Computed values

Q: What does PET-OMAD-S (machine-learned potential) give for tetragonal HfMoNb [I4mm]?
A: The lowest q = 0 optical phonon frequency ν_opt (minus sign if imaginary) is 125.5 cm⁻¹.

Q: What does HSE06 give for tetragonal FeIn3 [P42/mnm] (remark: doubtful: a missing or small moment may come from starting with too little spin, or none)?
A: The lowest q = 0 optical phonon frequency ν_opt (minus sign if imaginary) is 49.10 cm⁻¹.